Calculated properties

trigonal YAgTe2 (P-3m1) / SCAN / mh* (harmonic average over directions): 0.248 m_0
monoclinic ordered CoVSe1.5S1.5 (Pm), 1 + 1 superlattice / PBEsol / V/N: 15.5 A^3/atom
trigonal MgLuAu2Zn2 (P-3m1) / SevenNet-l3i5 (machine-learned potential) / B0: 81 GPa
triclinic Pd6CuAuIn2 (P-1), 2 + 2 superlattice / PBEsol / calculated band-gap energy: 0.00 eV